DFT results

Ga2SiTe in #122, Zn_i defect | r2SCAN+rVV10 | change of the cell's net moment with one Zn atom added 0.00 μB
Zr5N6 in #12, Zn_i defect | r2SCAN | change of the cell's net moment with one Zn atom added 0.00 μB
Ni3B in #62, Zn_i defect | r2SCAN | change of the cell's net moment with one Zn atom added 0.00 μB
Zr4N5 in #12, Zn_i defect | r2SCAN | change of the cell's net moment with one Zn atom added 0.00 μB
YZr2N3 in #139, Zn_i defect | r2SCAN | change of the cell's net moment with one Zn atom added 0.00 μB
Ni13Pd2 in #2, Zn_i defect | r2SCAN | change of the cell's net moment with one Zn atom added -0.95 μB
Fe2Co3 in #139, Zn_i defect | r2SCAN | change of the cell's net moment with one Zn atom added 0.10 μB